DFT results

Task: estimate the r2SCAN+rVV10 result for Rb3P in #194.
Answer: number of electrons in occupied 4p states per Rb atom 6.0, DOS-weighted average of E − E_VBM over occupied Rb 4p states -12.38 eV, number of electrons in occupied 3p states per P atom 4.8 and DOS-weighted average of E − E_VBM over occupied P 3p states -0.41 eV